DFT results

CdZnTe₂(112) [zincblende (110)] grown on CuAlTe₂(110); r2SCAN+rVV10; W_sep 0.89 J/m2; shortest interfacial contact distance 2.54 Å; interface dipole potential step -0.15 eV
Pnma YF3(111) on Im-3m Ta(110); r2SCAN+rVV10 (remark: this method missed its lab check); bulk-crystal DC dielectric constant of the film material in the thickness direction 11.2; bulk ε∞,zz of the film material (z along the film normal) 2.57